a Si dangling bond (backed by three O) near the interface of SiO2 on Si(001), 3.1 Å into the amorphous SiO2 from interface 1
functional: HISS
remark: one site in one model; the same calculation in HSE06 missed its lab check
transition level above valence band of Si (+1/0): 0.43 eV

an O vacancy near the interface of HfO2/SiO2 on Si(110), 3.5 Å into the amorphous HfO2 from interface 2, the first interface of SiO2 with HfO2, at a site bonded to 3 Hf
functional: HISS
remark: one site in one model; one charge is only metastable; the glass itself may hold the carrier; the defect moves or rebonds away from this site; a nearby site is lower; a lower state of another sort isn't counted; the same calculation in HSE06 missed its lab check
transition level above valence band of Si (+1/0): 2.19 eV